PBEsol at r2SCAN's lattice gives the Pd_Si-H_i complex in diamond cubic Si in Fd-3m, cubic (charge state -1, C1 symmetry, close to Cs) (remark: the structure may be metastable in r2SCAN; the ground state's spin is unsure) a defect bond length d_H-Pd from a single-k-point calculation in the 64-site supercell of 1.628 Å.